DFT results

[GGA-PBEsol] Ti diffusion along the Σ3(111)[1-10] symmetric tilt GB in fcc Al (remark: the same calculation in r2SCAN missed its lab check): Em of the Ti–vacancy complex on Al sites, ∥ [1-10] = 1.58 eV, Em of the Ti–vacancy complex on Al sites, ∥ [11-2] = 1.58 eV